| Crystal | Symmetry | System | Method | Result |
|---|---|---|---|---|
| C6HBr2N3O6 | C2 | - | rVV10 | heat of formation -0.11 eV per atom |
| AlRu2Nb | P4/mmm | P4/mmm-ordered, unlike-pair fraction 67% | RPA@r2SCAN | ΔE vs. Fm-3m order 69.23 meV atom⁻¹ |
| Mg2Ge3 | C2/m | - | optB86b-vdW | mean atomic volume 19.6 Å³/atom |
| InCoTiSc | P4mm | - | PET-OMat-S (machine-learned potential) | polycrystalline shear modulus in the Voigt-Reuss-Hill approximation 30.74 GPa; isotropic Young's modulus in the Voigt–Reuss–Hill (VRH) scheme 83.26 GPa; elastic stiffness coefficient c11 135.6 GPa; elastic stiffness coefficient c12 61.90 GPa; elastic stiffness coefficient c13 84.37 GPa; elastic stiffness coefficient c33 125.5 GPa |
| C18H10S4 | P-1 | under 4 GPa | GW (G0W0@r2SCAN) | calculated bandgap energy 1.50 eV |
| Zn5Hg3S6Te2 | P3m1 | under uniaxial strain of +1% in the [0001] direction | r²SCAN | energy relative to the unstrained structure 0.703 meV atom⁻¹; axial stress under uniaxial loading (tensile positive) 0.920 GPa |
| In2Pd | Fm-3m | - | PBEsol | compression modulus 91 GPa |
| Al2Ga2N3Sb | Cm | - | r2SCAN+rVV10 | heat of formation -0.51 eV per atom |
| RhPbRbF6 | F-43m | - | LDA | mean atomic volume 13.6 Å³/atom |
| Tl2VSCl5 | I4mm | on the lattice of Tl2TaSCl5 | r²SCAN | hole conductivity effective mass (directional harmonic mean) 2.109 m_0 |
| GaCrCo2O6 | R3 | - | HSE03 | largest atomic spin magnetic moment 2.818 Bohr magnetons; median energy of optical transitions 4.293 eV |
| CdZn4Se4Te | R3m | +2% biaxial strain in the (0001) plane, other dimensions held | HSE06 | average distance from each atom to its closest neighbor 2.532 angstrom; minimum first-shell distance around Se 2.483 angstrom; longest Se bond length in the first coordination shell 2.657 angstrom |